Computed values

* BeSe (beryllium selenide) (space group F4̄3m, #216), (111)[11̄0] shear loading, all other σij = 0: r2SCAN bond distance r_Be–Se (bond with the largest elongation, shear strain 36.8%) 2.416 Å, bond distance r_Be–Se (bond with the largest elongation, shear strain 38.5%) 2.450 Å, bond distance r_Be–Se (bond with the largest elongation, shear strain 39.4%) 2.486 Å